Computed values

formula & symmetry & case & method & remark & ¹⁴N A-tensor eigenvalue of smallest magnitude [MHz] & principal component of A(¹⁴N) with the second-largest magnitude [MHz] & principal ¹⁴N hyperfine coupling constant of largest magnitude [MHz] & part of the ¹⁴N hyperfine constant a$_{iso}$ due to core-electron spin polarization [MHz] \\
\hline
beta-Si3N4 & P63/m & Au on Si's site, charge 0, spin 1/2, about C1 symmetry, nucleus: N with 2 Si at 1.73 to 1.74 Å and 1 Au at 2.05 Å, 3.05 Å from the atom with the most spin & HSE & the ground state is unsure & 5.01 & 7.48 & 26.6 & -5.39 \\